Simulation summary

Al₂Ge₂O₇ [C2/m]
functional: SevenNet-l3i5 (machine-learned potential)
lowest optical phonon frequency at Γ (imaginary shown as negative): -102.3 1/cm